Simulation summary

crystal; space group; system; functional; calculated band gap [eV]
RbTlO; C2/m; (010) surface, 11.0 Å film; HISS+SOC; 2.17